DFT results

Ba2ZnO3 (Immm) | LDA | theoretical VBM–CBM gap: 1.88 eV
LaPtGa3 (I4mm) | N12 | theoretical VBM–CBM gap: 0.00 eV
β-MoSi2 (P6_222), -2.4% isotropic strain within the (10-10) plane | HSE06 | theoretical VBM–CBM gap: 0.45 eV
Al3NAs2 (I-4m2), +0.75% uniaxial strain along [110] | HSE06 | theoretical VBM–CBM gap: 1.02 eV